DFT results

When the initial uptake of dichlorobis(cyclopentadienyl)hafnium after the inhibitor (dimethylamino)trimethylsilane (100 Pa; a layer with a one-molecule gap in each cell wherever it stays) on bare Ru(0001) surface relative to amorphous HfO2 with 6.7 OH nm⁻² (precursor partial pressure 10 Pa) is calculated with transition-state theory on optB88-vdW//r²SCAN+rVV10 (no better than guessing on published processes) (remark: r2SCAN+rVV10 missed its lab check on sticking probabilities; first steps on ideal surfaces, not a film's selectivity; one patch of a glass that a learned potential made; the limits are for a further step that takes 1 s or no time; this approach missed its lab check on selectivity; uptake on HfO2 is rough; uptake on Ru(0001) is rough), the lower limit of log10 of the uptake rate on Ru(0001) over that on HfO2 (150 °C) is -0.1, the lower limit of log10 of the uptake rate on Ru(0001) over that on HfO2 (250 °C) is 4.3, the upper limit of log10 of the uptake rate on Ru(0001) over that on HfO2 (150 °C) is 7.9 and the upper limit of log10 of the uptake rate on Ru(0001) over that on HfO2 (250 °C) is 7.3.